Calculated properties

HSE06 predicts that Sc_B in cubic boron arsenide has a shortest Sc–B bond length, q = +1 of 2.31 Å, a scandium displacement from the lattice site in the +1 charge state of 1.69 Å, a shortest Sc–As bond length, q = 0 of 2.36 Å and a scandium displacement from the lattice site in the 0 charge state of 1.20 Å.